HfTi$_3$O$_8$(010) surface [P$\bar{1}$, #2], outermost layer O, subsurface O, O, O and Hf, from the bulk band edges
functional: HSE06
ionization potential (IP): 8.38 eV

HfZrO4 [P21], (001) surface, ending in O over O and Hf, from the bulk band edges
functional: r2SCAN
ionization potential (IP): 7.94 eV

CsSbClF3 [I-42m], (100) surface, ending in 2 F over Sb2Cl, half a plane of F, half a plane of F and Cs4Cl2, from the bulk band edges
functional: HSE06
ionization potential (IP): 8.03 eV

defect chalcopyrite ZnGa2Se4 [I-4], (102) surface, ending in ZnGa2Se3 over Se, from the bulk band edges
functional: HSE06
ionization potential (IP): 6.58 eV

C8H9CoNO6 [P-1], (110) surface, ending in H (out of HON) over 2 H (out of 3 H), H (out of 3 H), ON (out of HON) and 2 H, from the bulk band edges
functional: r²SCAN+rVV10
ionization potential (IP): 4.73 eV

YAgS$_2$(100) surface [Pnma, #62], outermost layer S, subsurface Y, from the bulk band edges
functional: HSE06
ionization potential (IP): 6.56 eV

Ag$_2$CdZn$_3$Ga$_2$S$_8$(010) surface [P1, #1], outermost layer S, subsurface Ag, from the bulk band edges
functional: r2SCAN
ionization potential (IP): 6.26 eV

lead(II) zirconate (PbZrO$_3$) [I4/mcm, #140], (110) facet, outermost layer Pb$_2$O$_2$, subsurface O, from the bulk band edges
functional: r2SCAN
ionization potential (IP): 4.74 eV

lithium zinc fluorosulphate (LiZn(SO$_4$)F) [Pnma, #62], (101) facet, outermost layer O (out of SOF), subsurface 2 O, ZnO, S$_2$O (out of S$_2$O$_2$) and ZnO, from the bulk band edges
functional: HSE06
ionization potential (IP): 9.73 eV

BaBPO5 [P3121], (11-20) surface, ending in 2 O over 2 O, Ba2P2, 2 O, B, O, 2 O and 2 O, from the bulk band edges
functional: r2SCAN
ionization potential (IP): 7.15 eV

ScInS$_2$(0001) surface [R$\bar{3}$m, #166], outermost layer a half layer of In, subsurface S, from the bulk band edges
functional: r2SCAN
ionization potential (IP): 4.16 eV

MgCd$_2$S$_3$(110) surface [Cmc2$_1$, #36], outermost layer MgCdS$_2$, subsurface MgCdS$_2$, from the bulk band edges
functional: r2SCAN
ionization potential (IP): 6.51 eV

hexagonal trisodium phosphide(10$\bar{1}$0) surface [P6$_3$/mmc, #194], outermost layer a half layer of Na, subsurface Na$_2$P, from the bulk band edges
functional: HSE06
ionization potential (IP): 2.92 eV

Cd$_3$BeS$_4$(110) surface [I$\bar{4}$2m, #121], outermost layer S, subsurface 2 Cd, from the bulk band edges
functional: HSE06
ionization potential (IP): 6.62 eV

CrVO4-type titanium(III) orthophosphate(010) surface, outermost layer P, subsurface 2 O and 2 O, from the bulk band edges
functional: r²SCAN+U
ionization potential (IP): 5.00 eV

Li8TaNb7O24 [R3], (10-10) surface, ending in 4 O over Li4TaNb3O4, from the bulk band edges
functional: r2SCAN
ionization potential (IP): 8.32 eV

cubic yttrium oxide fluoride(110) surface [F$\bar{4}$3m, #216], outermost layer a half layer of YOF, subsurface YOF, from the bulk band edges
functional: HSE06
ionization potential (IP): 7.03 eV

Sr$_3$CaRhO$_6$(10$\bar{1}$1) surface [R$\bar{3}$c, #167], outermost layer O, subsurface SrCa, from the bulk band edges
functional: HSE06
ionization potential (IP): 3.64 eV

columbite-type NiV2O6 [Pbcn], (100) surface, ending in O over V, from the bulk band edges
functional: HSE06
ionization potential (IP): 8.45 eV

Ba3SiO5 [I4/mcm], (112) surface, ending in half a plane of Ba over O, from the bulk band edges
functional: HSE06
ionization potential (IP): 3.10 eV

half-Heusler TiRhSb(100) surface, outermost layer TiSb, subsurface Rh, from the bulk band edges
functional: HSE06
ionization potential (IP): 4.46 eV

Ag$_3$InGa$_2$Se$_6$(103) surface [I$\bar{4}$, #82], outermost layer 3 Ag, subsurface Se, from the bulk band edges
functional: HSE06
ionization potential (IP): 5.81 eV

FeIn(BO3)2 [R-3], (2-1-16) surface, ending in O over B, O, O, O, FeIn and O, from the bulk band edges
functional: HSE06
ionization potential (IP): 7.83 eV

SrCaVF$_6$(10$\bar{1}$0) surface [P$\bar{3}$1c, #163], outermost layer VF$_2$ (out of CaVF$_2$), subsurface 2 F, Ca (out of CaVF$_2$) and 2 F, from the bulk band edges
functional: HSE06
ionization potential (IP): 3.97 eV

Ag$_2$CdSnTe$_3$S(11$\bar{1}$) surface [Cm, #8], outermost layer Te, subsurface Sn, from the bulk band edges
functional: r²SCAN+rVV10
ionization potential (IP): 5.09 eV

rock-salt PbTe [Fm-3m], (111) surface, ending in half a plane of Pb over Te, from the bulk band edges
functional: HSE06
ionization potential (IP): 4.32 eV
lab value: PbTe (Fm-3m): ionisation energy 5 eV (photoemission threshold)

Co$_4$SnS$_8$(100) surface [F$\bar{4}$3m, #216], outermost layer 2 S, subsurface 2 Co, from the bulk band edges
functional: HSE06
ionization potential (IP): 6.36 eV

BaSr$_3$Zr$_4$O$_{12}$(010) surface [Pm, #6], outermost layer Sr$_2$O$_2$, subsurface 2 O, from the bulk band edges
functional: HSE06
ionization potential (IP): 5.06 eV

C6H6CuN8O4 [P21/c], (10-2) surface, ending in half a plane of H over half a plane of H and CH, from the bulk band edges
functional: HSE06
ionization potential (IP): 7.03 eV

CuGaSeS(011) surface [I2$_1$2$_1$2$_1$, #24], outermost layer S, subsurface Ga, from the bulk band edges
functional: HSE06
ionization potential (IP): 5.94 eV

C30H28Co2N6O10 [P-1], (001) surface, ending in N over 2 H, from the bulk band edges
functional: HSE06
ionization potential (IP): 6.72 eV

molybdic anhydride (MoO$_3$) [Pc, #7], (010) facet, outermost layer O, subsurface MoO, from the bulk band edges
functional: r2SCAN
ionization potential (IP): 8.72 eV
lab value: MoO3 (Pnma): ionisation energy 9.5 eV